{"formula": "one bromine atom on defect-free free-standing single-layer hexagonal BN", "xc": "rev-vdW-DF2 on r²SCAN+rVV10 geometries", "remark": "r2SCAN+rVV10 missed the one such barrier measured; bonds of the sheet break open; partly strain, at r2SCAN+rVV10's lattice constant", "energy relative to the free atom (at the transition state for passing through) [eV]": 9.44, "energy relative to ½ Br2 (at the transition state for passing through) [eV]": 10.67}